[DFT (PBEsol)] hydroxylated alpha-Al2O3 (0001) carrying 15.3 × 10¹⁴ bridging OH/cm², band of the O-H stretch of hydrogen-bonded OH bonded to two Al (the higher in wavenumber of 2 such; one mode per cell) at the reacting site after the step O-H* + Hf(MeCp)2Me(OMe) → O-Hf(MeCp)2(OMe)* + CH4, supercell cross-section 1.4 nm² (remark: the product may have lower forms): average bond length for the stretching mode = 0.979 Å
[rev-vdW-DF2] α-cristobalite SiO2(101) with 4.9 single silanols per nm², band of the S-H stretch of SH bonded to Hf (one mode per cell) at the reacting site after the step O-HfCl3* + H2S → O-HfCl2(SH)* + HCl (earlier: HfCl4 binds at O-H and loses Cl as HCl), 1.6 nm² cell (remark: the product may have lower forms): average bond length for the stretching mode = 1.356 Å
[DFT (PBEsol)] H-terminated Si(001)-(2×1), band of the Ge-H stretch of GeH2 bonded to two Si (the lower in wavenumber of 2 such; one mode per cell) at the reacting site before the step H* + H* → H2(g) (with both atoms from the first of two neighbouring top atoms that aren't dimerised (SiH-H and GeH-H); each site atom also has an outer H), supercell cross-section 2.4 nm²: average bond length for the stretching mode = 1.549 Å
[DFT (PBEsol)] β-Si3N4(0001) with 6.0 NH2 and 6.0 NH per nm², band of the symmetric N-H stretch of hydrogen-bonded NH2 bonded to Si (the higher in wavenumber of 2 such; 2 modes per cell) at the reacting site after the step N-MoF5* + NH3 → N-MoF4(NH2)* + HF (earlier: MoF6 binds at N-H and loses F as HF; one surface proton had also moved), 1.5 nm² cell (remark: the product may have lower forms): average bond length for the stretching mode = 1.022 Å